compound, method, remark, highest occupied level relative to the bulk valence band maximum [eV], lowest unoccupied state relative to the bulk CB minimum [eV]
Sigma 17 (530)[001] symmetrical tilt GB in silicon with the diamond structure, DFT (PBEsol), "from thin grains and few k-points, so it can be tenths of an eV off", -0.03, 0.01
the Σ17 (530)[001] symmetric tilt grain boundary in rock-salt MgO, r2SCAN meta-GGA, "from thin grains and few k-points, so it can be tenths of an eV off; a lower structure may exist", 0.02, -1.70
(012) twin boundary of monoclinic HfO₂, r2SCAN meta-GGA, "from thin grains and few k-points, so it can be tenths of an eV off; a lower structure may exist; may depend on the cell's size; the boundary is a wide layer", -0.12, -0.08